Calculated properties

1. VTaO5 in P2_1/m, monoclinic, 2D sheet, 2 monolayers: HSE06 IP 9.63 eV
2. MgZnO2 in P3m1, (11-20) surface, 4.9 Å film: GGA-PBEsol IP 5.74 eV
3. monoclinic caustic soda, (1 1 0) facet, d_slab = 9.4 Å: HSE06 IP 5.51 eV
4. In2CS in P3m1, trigonal, (11-20) facet, d_slab = 5.7 Å: GGA-PBE IP 4.59 eV
5. CdI2-type MgI2 in P-3m1, sheet, 2 layers: r²SCAN IP 6.72 eV
6. PbSnSeTe in P4/nmm, tetragonal, (1 0 0) facet, d_slab = 8.8 Å: GGA-PBEsol IP 4.38 eV
7. TiSiO4 (titanium orthosilicate) in Pmn2_1, orthorhombic, (1 0 0) facet, d_slab = 8.4 Å: GGA-PBE IP 6.31 eV
8. α-KHF2 in I4/mcm, (100) surface, 14.0 Å film: PBE0@PBE IP 10.45 eV
9. 1T-stannic selenide in P-3m1, trigonal, 2D sheet, 2 monolayers: PBE+D3 IP 6.10 eV
10. Cu2AsBr in P3m1, (11-20) surface, 5.3 Å film: GGA-PBEsol IP 4.81 eV
11. InTe (indium(II) telluride) in C2/m, monoclinic, (0 1 0) facet, d_slab = 8.8 Å: HSEsol IP 5.37 eV
12. cubic barium difluoride in Fm-3m, cubic, (1 1 1) facet, d_slab = 10.8 Å: GGA-PBEsol IP 7.26 eV
13. Sn2Pb3S5 in C2/m, monoclinic, (0 1 0) facet, d_slab = 11.7 Å: r²SCAN IP 4.50 eV
14. zinc blende cadmium monosulfide in F-43m, cubic, (1 1 0) facet, d_slab = 6.3 Å: HSE06@PBE IP 6.57 eV [lab value: CdS (phase not stated): ionisation energy 6.7 eV (single crystal, (110) face, 1x1 surface)]
15. SiO2 (silicon(IV) oxide) in I-4, tetragonal, (1 1 0) facet, d_slab = 12.5 Å: PBE+D3(BJ) IP 8.13 eV [lab value: SiO2 (amorphous): ionisation energy 9.4 eV]
16. Ga2NAs in P3m1, trigonal, (11-20) facet, d_slab = 7.1 Å: PBEsol+D3(BJ) IP 4.94 eV
17. ZrSnS4 in Imma, (110) surface, 5.1 Å film: HSE06@PBE IP 6.57 eV
18. wurtzite AlP in P63mc, (10-10) surface, 6.7 Å film: PBE0@PBE IP 6.60 eV
19. orthorhombic plumbous oxide, 2D sheet, 4 monolayers: PBE+D3(BJ) IP 4.67 eV
20. MgGeN2 in P3m1, (11-20) surface, 6.4 Å film: HSE06 IP 5.85 eV
21. Li4OI2 in I4/mmm, sheet, 1 layer: r2SCAN+rVV10 IP 6.29 eV
22. YNbO4 (yttrium orthoniobate) in P2/c, monoclinic, (0 0 1) facet, d_slab = 10.6 Å: vdW-DF-cx IP 7.29 eV
23. InAlO3 in P63/mmc, (10-10) surface, 11.3 Å film: GGA-PBEsol IP 5.66 eV
24. InGaAsSb in R3m, rhombohedral, (11-20) facet, d_slab = 4.4 Å: GGA-PBE IP 5.04 eV
25. AlNO4 in I-4, tetragonal, (1 0 0) facet, d_slab = 4.6 Å: GGA-PBE IP 7.66 eV
26. Ga2PAs in P3m1, trigonal, (11-20) facet, d_slab = 5.9 Å: HSE06@PBE IP 5.84 eV
27. GeBi2Te4 in R-3m, sheet, 1 layer: rev-vdW-DF2 IP 5.37 eV
28. GaIn4P3As2 in R3m, rhombohedral, (11-20) facet, d_slab = 4.2 Å: GGA-PBEsol IP 5.32 eV
29. BiSbS3 in R3m, rhombohedral, 2D sheet, 1-layer: LDA (remark: doubtful) IP 6.28 eV
30. zinc blende SiGe, (1 1 0) facet, hydrogen-terminated film, 4.0 Å thick: WC IP 5.02 eV
31. PdSeS in Pca21, (100) surface, 11.7 Å film: r²SCAN IP 5.27 eV
32. Bi3Sb3Se4Te5 in Cm, monoclinic, 2D sheet, 2 monolayers: rVV10 (remark: doubtful) IP 5.01 eV